Simulation summary

ordered Mg0.25Cd0.75Se(310) slab [P-43m, No. 215]; r2SCAN+rVV10 (remark: perhaps lowered by a distortion); γ_surf 0.63 J/m2
LuCuHfS4 [P4122]; r2SCAN; formation enthalpy -1.68 eV atom⁻¹
CuMgO2 [Cmme, No. 67]; HSE06; calculated band gap 3.05 eV
Zn2SnSiAs4 [I-42m], (114) surface; r2SCAN+rVV10 (remark: may be polar); γ_surf 0.91 J/m2
La8Ti7IrNb7MoO48 [P1, No. 1]; r2SCANh; formation enthalpy -3.27 eV atom⁻¹
Sb2Te3 [C2/m, No. 12]; r2SCAN+D4; weighted surface energy γ̄ (Wulff shape) 0.26 J/m2; surface area fraction of the dominant form on the equilibrium crystal shape 33 %; equilibrium morphology flatness 1.58; elongation ratio of the Wulff shape 1.29; sphericity of the Wulff shape 0.87; formation energy of a 5 nm nanoparticle -0.052 eV atom⁻¹
La3AlO [Pm-3m]; r2SCAN+rVV10; ρ_calc 6.04 g/cm3; signed distance to the hull of all other phases (positive above) -34 meV/atom; cohesive energy 5.34 eV atom⁻¹; density of states at the Fermi level 0.48 per eV per atom
Ra3In4Se5 [P-3m1]; r2SCAN+rVV10; magnetization M 0.00 μB/atom